ZnHgSSe (space group R3m), -1% axial strain in the [11-20] direction by Stillinger-Weber (force field) -> strain energy Es 0.586 meV atom⁻¹, uniaxial stress (+ tensile, − compressive) -0.810 GPa
B2 CoAl (space group Pm-3m), +1% (110) biaxial strain, out-of-plane dimension fixed by PET-MAD-S 1.6 (machine-learned potential) -> strain energy Es 2.770 meV atom⁻¹, avg. in-plane stress (+ = tension) 3.895 GPa
Ga2PAs (space group P3m1), +3% (0001) biaxial strain, out-of-plane dimension fixed by PET-OMAD-S (machine-learned potential) -> strain energy Es 19.90 meV atom⁻¹, avg. in-plane stress (+ = tension) 4.697 GPa
Ge3Si3N8 (space group Pm), -1.5% uniaxial strain along [100] by PET-OMAD-S+D3(BJ) (machine-learned potential) -> strain energy Es 1.842 meV atom⁻¹, uniaxial stress (+ tensile, − compressive) -3.426 GPa
Ti4Fe2O (space group C2/m), under biaxial strain of +1.5% in the (001) plane by PET-OMAD-S (machine-learned potential) -> strain energy Es 4.810 meV atom⁻¹, avg. in-plane stress (+ = tension) 3.959 GPa
Ge2CO2, nanosheet, in-plane strain: +3%, biaxial by PBE+D3 -> strain energy Es 18.39 meV atom⁻¹, average in-plane stress (tensile positive) 4.688 N/m
defect chalcopyrite CdGa2Se4, under biaxial strain of -1% in the (110) plane by SevenNet-l3i5+D3(BJ) (machine-learned potential) -> strain energy Es 1.112 meV atom⁻¹, avg. in-plane stress (+ = tension) -0.698 GPa
W2MoCrN4 (space group P-3m1), -2% axial strain in the [0001] direction by DFT-PBEsol (remark: doubtful) -> strain energy Es 8.447 meV atom⁻¹, uniaxial stress (+ tensile, − compressive) -14.45 GPa